DFT results

At the DFT (PBEsol) level, hafnium zirconate (HfZrO₄) (#119) (+1.5% biaxial strain in the (001) plane) shows a minimum optical phonon frequency ω_min at the Γ point (imaginary modes negative) of 128.5 cm-1, an average lattice thermal conductivity at 300 K of 15.92 W m⁻¹ K⁻¹, a lattice thermal conductivity κ⊥ (normal to c) at 300 K of 19.72 W m⁻¹ K⁻¹, a c-axis phonon thermal conductivity κph at T = 300 K of 8.332 W m⁻¹ K⁻¹ and a Tr(κL)/3 at 300 K with zero isotopic mass variance of 16.05 W m⁻¹ K⁻¹. According to r2SCAN+SOC, Cu₂ZnZrS₂Te₂ (#42) (at 4 GPa) has a computed energy gap of 1.0 eV. According to r2SCAN+rVV10, SnClI (#12) has a V/N of 35 Å3/atom. At the DFT (PBEsol) level, Ag₂B₂Te₃Se (#5) shows a compression modulus of 62 GPa. According to DFT-LDA, RbKCaPbO4 (P2/m) (remark: doubtful) has an average high-frequency dielectric constant of 4.314 and a directionally averaged long-wavelength refractive index of 2.077. According to GW (G₀W₀@PBEsol), KLaSn₂O₆ (#44) has a computed direct band gap of 3.397 eV. At the DFT (PBEsol) level, TiNb₃ (#71) shows a minimum optical phonon frequency ω_min at the Γ point (imaginary modes negative) of 113.6 cm-1. At the MACE-MPA-0 (machine-learned potential) level, Ge5Si3 (Pm) shows a minimum optical phonon frequency ω_min at the Γ point (imaginary modes negative) of 77.70 cm-1. According to rev-vdW-DF2, K₄GaBr₅ (#79) (remark: doubtful: it includes the strain energy of another functional's geometry) has an E_form of -1.7 eV per atom. At the vdW-DF3-opt1 level, Sc₂AgGa₃ (#25) (at 12 GPa) shows a V/N of 16 Å3/atom. According to DFT-LDA, PtAlSn (#216) has an E_form of -0.7 eV per atom. According to r2SCAN+D4, BaCd₃Te₄ (#123) has a V/N of 32 Å3/atom. According to revTPSS, Y₄Se₃S (#221) has a V/N of 23 Å3/atom. At the TASK level, NaGeP (#160) shows a me* of 0.30 m_e. According to HSE06 hybrid DFT, Ti₃Mo₃IrAl (#146) has a V/N of 15 Å3/atom. At the DFT (PBEsol) level, Li₃POSe₃ (#8) shows a V/N of 19 Å3/atom. At the PET-OMAD-S (machine-learned potential) level, In₄P₂BiSb (#115) (remark: without LO-TO splitting) shows a highest-frequency Γ mode without LO–TO splitting of 284 cm-1. At the PBEsol+SOC level, LaYHgZn (#216) shows a minimum optical phonon frequency ω_min at the Γ point (imaginary modes negative) of 70.90 cm-1. At the vdW-DF level, iron tetranitride (FeN₄) (#2) shows a density of states within about 0.2 eV of the Fermi energy of 0.365 states/eV per atom and a highest spin magnetic moment among all atomic sites of 0.081 μB. According to MS1, SnGe4 (R3m) has a density of states within about 0.2 eV of the Fermi energy of 0.035 states/eV per atom. At the PET-OMat-S (machine-learned potential) level, La₂PtSi₂Ge (#25) shows a V/N of 23 Å3/atom. According to DFT (PBEsol), AuAl (#62) has an E_form of -0.4 eV per atom. Measurements on AuAl (β) find a formation enthalpy of -77.4 kJ/mol. According to DFT-LDA, InAlAsBi (#17) has a compression modulus of 52 GPa. According to SOGGA, Na₂MoBr₆ (#148) (-3% uniaxial strain along [11-20]) has a net magnetic moment μ of 0.2 μ_B/atom.